PBEsol+D3 run on hexagonal LiBeAs (P6₃/mmc) finished: electron effective mass = 0.32 electron masses
GGA-PBE run on orthorhombic ordered Mo₀.₇₅W₀.₂₅S₂ (Pmm2) (remark: doubtful) finished: electron effective mass = 0.71 electron masses
GGA-PBE run on tetragonal BaSrHf₂O₆ (P4/mmm) finished: electron effective mass = 0.47 electron masses
r²SCAN run on rhombohedral ScAlIn₂O₆ (R3), +1.2% biaxial strain in the (10-10) plane finished: electron effective mass = 0.34 electron masses
GGA-PBEsol run on rhombohedral SrAl₂HfO₆ (R32) finished: electron effective mass = 0.65 electron masses
r²SCAN run on Pb2SnTiO6 (Fm-3m), at 4.5 GPa finished: electron effective mass = 0.30 electron masses
PBE+D3(BJ) run on trigonal ordered In₀.₁₂₅Ga₀.₈₇₅Se (P3m1), +1.2% shear strain between [1-100] and [0001] finished: electron effective mass = 0.10 electron masses
GGA-PBE run on monoclinic GaAlO₃ (Cm) finished: electron effective mass = 0.31 electron masses
LDA run on ZrBr4 (P2/c) finished: electron effective mass = 2.10 electron masses
mBJ run on 24R-SiC, +2% biaxial strain in the (0001) plane finished: electron effective mass = 0.47 electron masses; vs experiment: unstrained SiC (α, wurtzite, P63mc): electron mass = 0.6 m_e
GGA-PBEsol run on orthorhombic Ti₂N₂O (Cmc2₁), -1.5% biaxial strain in the (010) plane finished: electron effective mass = 0.86 electron masses
GGA-PBE run on cubic Na₂TaNbO₆ (Fm-3m) (remark: doubtful) finished: electron effective mass = 0.41 electron masses